Simulation summary

HSE06 (partly with r2SCAN force constants) + T-matrix and Boltzmann transport gives a Sr_Si center in β-silicon nitride [P63/m, hexagonal] (q = -2, Sr relaxed into a vacancy–Sr_i-like complex, phonon–electron scattering omitted, n_def = 1 × 10^20 cm^-3, directional avg.) (remark: the same calculation in r2SCAN missed its lab check on dopants that give free carriers; the defect's scattering is probably a little low; this method makes the pure crystal's conductivity far too high) an excess thermal resistivity at 300 K of 11 m K/kW.